[OFR2] Sr2Pt4CuAl3 (P-4m2): density of states within about 0.4 eV of the Fermi energy = 0.447 states/eV per atom
[HSE03] Ti2MoAl5 (P4/mmm), Nb substituting for Ti (site 2 of 2), 1 in 8: density of states within about 0.4 eV of the Fermi energy = 0.449 states/eV per atom
[r2SCAN+SOC] Hf₄Nb₂TiC₇ (Imm2): density of states within about 0.4 eV of the Fermi energy = 0.233 states/eV per atom
[HSE06] TiNbCAs (P3̄m1), C_As[0], 32-atom cell: density of states within about 0.4 eV of the Fermi energy = 0.214 states/eV per atom
[vdW-DF-cx] ScHf₃Ir₁₂ (P4/mmm): density of states within about 0.4 eV of the Fermi energy = 0.839 states/eV per atom
[GGA-PBEsol] A15 Mo₃Ge, Li_Mo, 1 in 24: density of states within about 0.4 eV of the Fermi energy = 0.500 states/eV per atom
[r²SCAN] Co₅Pd₃ (I4/mmm), Va_Pd[0] (next to 10 Co and 2 Pd), 32-atom cell: density of states within about 0.4 eV of the Fermi energy = 0.833 states/eV per atom, electron spin polarization in an energy window around EF = -68.35 %, total magnetic moment per cell = 43.55 Bohr magnetons, largest local spin magnetic moment μ_spin = 2.138 Bohr magnetons
[optB88-vdW] Hf₄AuC₂S (P6̄m2), Va_S[0], 32-atom cell: density of states within about 0.4 eV of the Fermi energy = 0.462 states/eV per atom
[r2SCAN+D3(BJ)] 6R-tantalum disulphide, Hf_Ta (site 1 of 2), 1 in 8 (remark: doubtful: the cells may differ in a second way, such as a distortion that only some of them made, so their differences needn't come from the stated change): density of states within about 0.4 eV of the Fermi energy = 0.429 states/eV per atom
[r2SCAN+SOC] Pd₂B (Pnnm), Ga_B, 1 in 8: density of states within about 0.4 eV of the Fermi energy = 0.257 states/eV per atom
[r2SCAN+rVV10] TiMo₃S₂Te₆ (Pm), Bi_Mo (next to 2 S and 4 Te), 1 in 6: density of states within about 0.4 eV of the Fermi energy = 0.555 states/eV per atom
[r2SCAN+rVV10] TiTaV₂O₆ (R3) (remark: doubtful: the average over energy may be far from the value at the Fermi level itself, and can even change the other way): density of states within about 0.4 eV of the Fermi energy = 0.353 states/eV per atom